compound	space group	functional	formation enthalpy [eV/atom]
Na8Ag6Ni2O9	P-3, trigonal	PBE+U	-0.94